Compound  Functional  Remark  Result
Rh(001) on Ta3N5(110) (pseudobrookite structure)  r²SCAN+rVV10  this method failed its lab check  work of separation (WoS) 2.58 J/m2; W_adh (upper limit 2 × metal surface energy) 2.58 J/m2; Young contact angle θY 99 deg
TiC(100) [Fm-3m]/HgCdTe2(001) [P-4m2] [zincblende (100)] interface  r²SCAN+rVV10  this method failed a lab check: work of separation  work of interfacial separation 0.44 J/m2
Pca21 ZrO2(110) on Pnma Ca2Si(011)  r²SCAN+rVV10  -  work of interfacial separation 1.88 J/m2; shortest interatomic distance across the interface 2.15 Å; interface dipole potential step ΔV -0.62 eV
Cr(110) on LaInO3(100) (orthorhombic perovskite structure)  r²SCAN+rVV10  this method failed a lab check: a work of adhesion's change between two substrates  work of separation (WoS) 2.89 J/m2; W_adh (upper limit 2 × metal surface energy) 2.89 J/m2; Young contact angle θY 94 deg